First-principles data

With vdW-DF2, we obtain for the (10-10) surface of CaZnIn (space group P-62m) (18.8 Å film) (remark: doubtful: it includes the strain energy of another functional's geometry) a surface energy of 0.51 J m-2.